Crystal; Space group; System; Functional; Result; experimental value
MgZnO2; P4mm; under uniaxial strain of -0.75% in the [001] direction; HSE06@PBE; calculated band gap 3.8 eV; Mg0.5Zn0.5O (alloy): band gap 4.5 eV (film, metastable solid solution)
BiRuFe2O6; R3; -; PBEsol; "density of states within about 0.2 eV of the Fermi level 0.537 states/eV per atom; spin polarisation near the Fermi level -80.95 %; largest spin moment on one atom 3.552 μB"; -